First-principles data

[Meep, on r²SCAN] hexagonal Hf2InB2 [P-6m2]: dense-line contrast of the mask = 96.0 %, best focus (BF) difference between two pitches on the photomask = 6.3 nm
[Meep, on r²SCAN] L12 Ni3Cu: dense-line contrast of the mask = 93.4 %, best focus (BF) difference between two pitches on the photomask = 11.4 nm
[Meep, on r²SCAN] rhombohedral La7BiP3S3 [R3]: dense-line contrast of the mask = 97.1 %, best focus (BF) difference between two pitches on the photomask = 5.9 nm
[Meep, on r²SCAN] orthorhombic Ti2WB4 [Imm2]: dense-line contrast of the mask = 96.5 %, best focus (BF) difference between two pitches on the photomask = 5.7 nm
[Meep, on r²SCAN] orthorhombic Sc2WC3 [Immm]: dense-line contrast of the mask = 94.2 %, best focus (BF) difference between two pitches on the photomask = 6.9 nm
[Meep, on r²SCAN] hexagonal Hf2BBi [P63/mmc]: dense-line contrast of the mask = 94.6 %, best focus (BF) difference between two pitches on the photomask = 8.1 nm
[Meep, on r²SCAN] tetragonal WReB [P4/mbm]: dense-line contrast of the mask = 95.2 %, best focus (BF) difference between two pitches on the photomask = 5.6 nm
[Meep, on r²SCAN] tetragonal Ta6Nb4O7 [P4/mmm]: dense-line contrast of the mask = 94.9 %, best focus (BF) difference between two pitches on the photomask = 7.9 nm
[Meep, on r²SCAN] orthorhombic BiGaO4 [Cmmm]: dense-line contrast of the mask = 99.9 %, best focus (BF) difference between two pitches on the photomask = 16.5 nm
[Meep, on r²SCAN+rVV10] Ca3Hg2Se3 [P4/mmm]: dense-line contrast of the mask = 98.6 %, best focus (BF) difference between two pitches on the photomask = 5.7 nm
[Meep, on r²SCAN] rhombohedral HfMnNi4Ga2 [R-3m]: dense-line contrast of the mask = 94.5 %, best focus (BF) difference between two pitches on the photomask = 8.0 nm
[Meep, on r²SCAN] orthorhombic Y12Cu5Sn [Immm]: dense-line contrast of the mask = 94.6 %, best focus (BF) difference between two pitches on the photomask = 12.3 nm